rev-vdW-DF2 gives substitutional Ti at the Mo site 0.1 Å below the Mo/Si-terminated (110) surface of tetragonal MoSi$_{2}$ a height of Ti above the clean surface's top atoms of 0.12 Å, a displacement of Ti from the lattice site of 0.22 Å, a distance from Ti to the nearest Si of 2.65 Å, a Bader charge of Ti of 1.10 e and a largest displacement of a host atom of 0.09 Å.
HSE06 predicts that platinum hopping between interstitial positions in CuAu-I ordered In$_{0.5}$Ga$_{0.5}$As (#115) (an ordered alloy, path: the lowest for long-range travel, charge 0) (remark: a rival form or path lies close; not checked against measurements) has a migration volume (positive if pressure raises the barrier) of -1.4 Å³, a slope of the migration barrier with tensile biaxial strain in the (001) plane of 23 meV/%, a slope of the migration barrier with tensile strain under uniaxial stress along [100] of the tetragonal cell (minimum over orientations) of -20 meV/% and a slope of the migration barrier with tensile strain under uniaxial stress along [100] of the tetragonal cell (maximum over orientations) of 43 meV/%.
r2SCAN predicts that Al on Hf's site next to Ga on Hf's site in HfZrO4 (Pc) (polar orthorhombic phase, Hf and Zr in alternate (001) planes, charge -2) (remark: such values missed their lab check) has an initial-state O 1s binding-energy shift from the perfect crystal (one atom 2.9 Å from the defect's centre, the 2nd highest in value of 3 sorts there) of -0.37 eV, an initial-state O 1s binding-energy shift from the perfect crystal (one atom 2.9 Å from the defect's centre, the highest in value of 3 sorts there) of -0.19 eV, an initial-state O 1s binding-energy shift from the perfect crystal (one atom 3.3 Å from the defect's centre) of -0.21 eV, an initial-state O 1s binding-energy shift from the perfect crystal (one atom 3.5 Å from the defect's centre) of -0.22 eV, an initial-state O 1s binding-energy shift from the perfect crystal (one atom 3.7 Å from the defect's centre, the lower in value of 2 sorts there) of -0.94 eV and an initial-state O 1s binding-energy shift from the perfect crystal (one atom 3.7 Å from the defect's centre, the higher in value of 2 sorts there) of -0.44 eV.
binary-encounter-Bethe (BEB) theory on G0W0 levels//ωB97X-D3(BJ) gives gaseous BH(NEt2) (name: (diethylamido)hydridoboron) (remark: not checked against measurements) a total electron-impact ionization cross section at 8 eV of 0.0509 Å², a total electron-impact ionization cross section at 10 eV of 0.372 Å², a total electron-impact ionization cross section at 12 eV of 0.878 Å², a total electron-impact ionization cross section at 15 eV of 2.27 Å², a total electron-impact ionization cross section at 20 eV of 5.89 Å² and a total electron-impact ionization cross section at 30 eV of 11.2 Å².
PBEsol on r2SCAN geometries gives an indium-on-aluminum substitution in PtAl$_{2}$ (platinum dialuminide) (#225) (rich limits set by the pure elements or spontaneous vacancies, ignoring other compounds) (remark: not checked against measurements) a solution energy (Pt-rich, In from bulk In) of -0.41 eV and a solution energy (Al-rich, In from bulk In) of 0.89 eV.
r2SCAN+rVV10 predicts that the reaction Si-H* + Co(iPr-amd)2 → Si-Co(iPr-amd)* + HiPr-amd (ligand exchange on a hydrogen-ended surface; iPr-amd = N,N'-diisopropylacetamidinato) on dimerized Si(100)-(2×1), θ(H) = 1 ML, one H on every dimer atom (1.18 nm² cell) (remark: a structure isn't fully relaxed) has a zero-point correction to the adsorption energy before reaction of 0.00 eV and a zero-point correction to the reaction energy (from the separated reactants to the separated products) of 0.12 eV.
rev-vdW-DF2 gives an ordered monolayer of the aminosilane C6H17NSi (O-H* + R-SiMe2(NMe2) → O-SiMe2R* + HNMe2, R = ethyl) on OH-saturated 4H-SiC(0001), each outermost Si carrying one OH (2.04 molecules per nm², 1 per cell) (remark: this kind of calculation missed its lab check; on the hexagonally stacked one of this polytype's two terraces) a monolayer thickness (from the uncoated surface's top atom to the molecules', not counting H) of 4.0 Å.
optB86b-vdW on r2SCAN geometries gives a zinc-on-molybdenum substitution in Mo$_{3}$Si (trimolybdenum silicide) (#223) (remark: not checked against measurements) a solution energy (against bulk Zn and bulk Mo) of 1.89 eV.
HSE06 gives the beryllium-oxygen pair (Be$_\text{C}$–O$_\text{C}$) in diamond (carbon) (charge +1, spin 1/2, about Cs symmetry, nucleus: Be with 3 C at 1.63 to 1.75 Å and 1 O at 1.64 Å, part of the defect, 1.75 Å from the atom with the most spin) a net p spin on the atom (in its PAW sphere) of 0.097 electrons.
r2SCAN+rVV10//rev-vdW-DF2 gives the reaction Rh(acac)2* → Rh(CH3C(O)CHC(CH2)O)(acac)* + H* on Rh(100) (acac: acetylacetonate) (remark: this method puts whole depositions too far uphill) a reaction energy (each species adsorbed separately) of -0.43 eV.
r2SCAN with semicore states predicts that an O atom (bonded to 1 Ga and 3 Zn at 1.84 to 2.09 Å) (the higher in coupling of 2 such) in a-Ga-Zn-O (cation ratio Ga:Zn = 1:2) (defect-free, quenched sample 3) (remark: such values missed their lab check; a learned potential made the glass) has a quadrupole coupling C_Q of ¹⁷O of 3.09 MHz.
r2SCAN+rVV10 predicts that silver (111) surface, bare before adsorption, with 13.9 × 10¹⁴ N atoms/cm² adsorbed (0.86 nm² cell) (remark: a rebuilt layer, which a real surface needn't reach; the slab may be too thin) has a number of broken back bonds in the cell of 3.
r2SCAN gives an O atom (neighbours Ga at 1.85 Å (which has 3 O), Zn at 2.00 Å (4 O), Zn at 2.03 Å (4 O), In at 2.34 Å (6 O); 2.34 Å from the defect) at an O vacancy with one H 3.3 Å away (charge 0; as H on metal; the missing O was bonded to 1 Ga and 3 Zn; the metals nearest to the vacant site are Ga at 1.7 Å, In at 1.9 Å, Zn at 2.2 Å, Ga at 3.3 Å and In at 3.8 Å) in amorphous phase of In-Ga-Zn-O with 3:2:1 cation stoichiometry (remark: not checked against measurements; a learned potential made the glass; this form is never the stable one in HSE06) an isotropic ¹⁷O hyperfine coupling of -48.1 MHz, a principal ¹⁷O hyperfine value (smallest in size) of -31.7 MHz, a principal ¹⁷O hyperfine value (middle in size) of -32.0 MHz and a principal ¹⁷O hyperfine value (largest in size) of -80.5 MHz.
optB88-vdW//rev-vdW-DF2 predicts that the reaction Ni(EtCp)2* → Ni(EtCp)* + (EtCp)* on Ni/Si-terminated NiSi(111) precovered with 3.9 CH3 per nm² (1.54 nm² cell) (remark: the same calculation in rev-vdW-DF2 missed its lab check on clean surfaces' barriers; a lower path may have been missed; any barrier to entering the layer is left out; DFT didn't follow the whole path) has an energy of the transition state relative to the gas-phase reactant of -0.51 eV.
HSE06 gives Sc on Al's site in alpha-Al2O3 (R-3c) (charge -1, spin 1/2, about C1 symmetry, nucleus: O with 3 Al at 1.81 to 1.95 Å and 1 Sc at 2.19 Å, 2.19 Å from the atom with the most spin, the 3rd highest in isotropic coupling's size of 3 such) a net p spin on the atom (in its PAW sphere) of 0.003 electrons.
r2SCAN gives a Zn atom (bonded to 4 O; 3.95 Å from the defect) at interstitial H (charge -1; as a hydroxyl; nearest metals Zn at 2.4 Å, Zn at 2.5 Å, Ga at 2.5 Å, In at 2.8 Å and Ga at 3.0 Å) in amorphous phase of In-Ga-Zn-O with 2:1:3 cation stoichiometry (remark: such values missed their lab check; a learned potential made the glass; metals trap two of the electrons, and in HSE06 such forms are almost never as stable as charge +1; includes a lasting rearrangement of the glass) a quadrupole coupling C_Q of ⁶⁷Zn of 18.7 MHz and a field-gradient asymmetry η of 0.57.
r2SCAN+rVV10 predicts that the reaction O-H* + AlMe2Cl → O-AlMeCl* + CH4 (first ligand exchange) on a-HfO$_{2}$ (6.7 OH/nm²) (1.19 nm² cell) (remark: this method missed its lab check on barriers; one patch of a glass that a learned potential made; other bonds change too) has an activation barrier (from the adsorbed state) of 0.70 eV, a transition-state energy (relative to the separated reactants) of -1.55 eV and a reverse barrier (from the adsorbed products) of 2.00 eV.
r2SCAN on r2SCAN+rVV10 geometries predicts that a surface Mo atom (bonded to 10 Mo, and to 2 C and Mg of the adsorbate; 0.1 Å above the adsorbate-free surface's top heavy atom; one of 2 alike) beside intact adsorbed MgCp2 on pristine molybdenum (110) substrate (coverage 0.89 per nm²) (remark: partly dissociated, with a bond stretched by over 18%) has a Bader charge of Mo (ground state) of 0.13 e, a Bader charge of Mo (with the core hole, counting its charge) of -0.33 e and a range of the initial-state Mo 3d5/2 shifts over the like atoms (highest less lowest) of 0.32 eV.
r2SCAN-D4//ωB97X-D3(BJ) predicts that gaseous W(OMe) (name: methoxotungsten) (remark: not checked against measurements; a ground state's spin is unsure; this method's vertical and adiabatic electronic energies are in an impossible order, so at least one is poor) has an adiabatic electron affinity of 0.89 eV.
PBEsol ΔSCF on r2SCAN+rVV10 geometries predicts that a Br atom (no bond to the surface; accepting 3 H bonds from N) of reacted HBr (split into Br (with no bond to the surface) and H (on N)) on NH/TiN(111) (1 ML, bulk-continuation N sites) (coverage 1.08 per nm²) (remark: its lab check passed, but had no case like this; an idealized termination; other products may be lower) has a core-level Br 3d5/2 binding energy (from the Fermi level, calibrated to one measured line) of 67.62 eV.
transition-state theory on r2SCAN+rVV10 predicts that the reaction In-O-H* + Zr(NMe2)4 → In-O-Zr(NMe2)3* + HNMe2 (next cycle's ligand exchange; following O-H* + InMe3 → O-InMe2* + CH4 and then O-InMe2* + H2O → O-InMe(OH)* + CH4 and then O-InMe(OH)* + H2O → O-In(OH)2* + CH4; the grafted In is bonded to one O and one OH of the surface) on (101) face of α-cristobalite (SiO$_{2}$) bearing 4.9 single silanols (≡Si–OH) per square nanometre (1.63 nm² cell) (remark: this method missed its lab check on barriers; a barrierless path may exist; a lower path may exist; the products lie above the transition state; the starting surface has a lower form) has a log10 of the rate constant of crossing the barrier in s⁻¹ (from the adsorbed state, 100 °C) of 6.3, a log10 of the rate constant of crossing the barrier in s⁻¹ (from the adsorbed state, 200 °C) of 7.4, a log10 of the rate constant of crossing the barrier in s⁻¹ (from the adsorbed state, 300 °C) of 8.1 and a log10 of the rate constant of crossing the barrier in s⁻¹ (from the adsorbed state, 400 °C) of 8.6.
HSE06 on r2SCAN geometries predicts that an O atom (bonded to 1 In, 2 Ga and 1 Zn; 2.70 Å from the defect) at an O vacancy with one H 6.0 Å away (charge -1; as H on metal; the missing O was bonded to 1 In and 2 Ga; the metals nearest to the vacant site are In at 2.0 Å, Zn at 2.3 Å, Ga at 2.5 Å, Ga at 3.0 Å and In at 3.1 Å) in amorphous phase of In-Ga-Zn-O with 2:3:1 cation stoichiometry (remark: such values missed their lab check; a learned potential made the glass; it may ionize in a larger cell; metals trap two of the electrons, and in HSE06 such forms are almost never as stable as charge +1) has a quadrupole coupling C_Q of ¹⁷O of 1.89 MHz.
G0W0@r2SCAN + r2SCAN relaxation energies predicts that a lead-on-lanthanum substitution in cubic lanthana (#206) (on the 8a site with 6 O neighbours at a mean 2.45 Å) (remark: spin-orbit coupling matters here, and is left out; r2SCAN misplaces the host's 4f levels; the host's gap may be too narrow; not converged with the cell's size; not checked against measurements) has a transition level above valence band (+1/-1) of 2.10 eV.
r2SCAN + T-matrix and Boltzmann transport predicts that the copper interstitial in rock-salt magnesium oxide (charge +2, 1 unpaired electron, no free-carrier scattering, 1e20 defects/cm³) (remark: this method missed its lab check on dopants that give free carriers; the defect's scattering is probably a little low; leaves out scattering by the defect's spin or reorientation) has a mean phonon-defect scattering rate from the force-constant change alone (2 THz) of 200 ns⁻¹, a mean phonon-defect scattering rate from the force-constant change alone (3 THz) of 620 ns⁻¹, a mean phonon-defect scattering rate from the force-constant change alone (4 THz) of 310 ns⁻¹, a mean phonon-defect scattering rate from the force-constant change alone (6 THz) of 260 ns⁻¹, a mean phonon-defect scattering rate from the force-constant change alone (8 THz) of 220 ns⁻¹ and a mean phonon-defect scattering rate from the force-constant change alone (12 THz) of 290 ns⁻¹.
PBEsol on HSE06 geometries predicts that the nitrogen-vacancy pair (N$_\text{O}$–V$_\text{Y}$) in cubic yttria (charge -3, spin 1/2, on the Y site with 6 O at a mean 2.28 Å, about C1 symmetry, nucleus: Y with 1 N at 2.22 Å and 5 O at 2.27 to 2.36 Å, 2.22 Å from the atom with the most spin) (remark: the isotropic part lacks core polarization) has an isotropic ⁸⁹Y hyperfine coupling a of 6.27 MHz and an axial ⁸⁹Y hyperfine coupling b (A∥ = a + 2b) of -1.25 MHz.
r2SCAN gives AlP:Se (F-43m, [Se] = 1.5×10²¹ cm⁻³, 6.25% of the P sublattice) (periodic array of neutral dopants, at the undoped r2SCAN lattice, no spin-orbit coupling) (remark: the same calculation in HSE06 missed its lab check) an optical effective mass (undoped host with as many electrons in rigid bands) of 0.458 m_e and a unscreened plasma energy (undoped host with as many electrons in rigid bands) of 2.14 eV.
PBEsol predicts that a supported Ni_5 cluster on the θ-TaN(0001) surface with a complete NH layer in the next N positions (lowest form found, unreacted with the surface) (remark: the same calculation in r2SCAN+rVV10 missed its lab check; a lower flat form between the capping groups may have been missed; a much lower form may have been missed; rests on an intact structure that is metastable against reacting with the surface; the program warned about an electronic state; the flat form may be barely stable, or a saddle; an idealized termination) has an energy to split into adsorbed clusters of 3 and 2 atoms of 0.19 eV.
PBEsol ΔSCF on r2SCAN+rVV10 geometries gives a C atom (bonded to 2 H and C, and to Ru of the surface) of intact adsorbed (2,4-dimethylpentadienyl)(ethylcyclopentadienyl)ruthenium on bare, unpassivated (110) RuAl (coverage 1.00 per nm²) (remark: not checked against measurements; partly dissociated, with a bond stretched by over 18%) a core-level C 1s binding-energy shift (relative to C bonded to 2 H, C and Ru in gaseous Ru(EtCp)(dmpd), after adding the adsorbate-free surface's work function) of -0.41 eV.
ωB97M-V/SMD//B3LYP-D4 with 12 explicit outer waters and a learned potential's vibrations gives the aqueous conversion of [WO2(C3H2O4)2]²⁻ (octahedral, singlet, ligand bound by 4 carboxyl O) to [WO2(C3H2O4)(C3H3O4)(OH)]²⁻ (octahedral, singlet, ligand bound by 3 carboxyl O, protonated at carboxyl O) (balanced by liquid water; ligand, in any protonation state: malonate) (remark: not checked against measurements; unsure by about 10 kJ/mol) a standard Gibbs energy change at 25 °C of 15.0 kJ/mol.
RPBE//r2SCAN+rVV10 gives the etch reaction SnF4(s) + 2 Htfac(g) → SnF2(tfac)2(g) + 2 HF(g) (tfac = trifluoroacetylacetonate) of crystalline SnF$_{4}$ (I4/mmm) (remark: only r2SCAN+rVV10 has a lab check's verdict) an overall reaction energy per atom removed of 0.30 eV.
r2SCAN+rVV10 gives the reaction Si-N + H2S → Si-SH + H-N of one molecule with one Si-N bond in amorphous Si2N2O (lowest found in a search over such bonds) (remark: this method missed its lab check on reaction energies; a learned potential made the glass) a reaction energy (from the free gas and the empty glass, negative if favourable) of -0.77 eV.
r2SCAN+rVV10 gives a selenium-on-antimony substitution in ordered Ga$_{0.5}$Al$_{0.5}$Sb (#115) (an ordered alloy) a Bader charge of the Se atom (defect charge +1) of -1.23 e.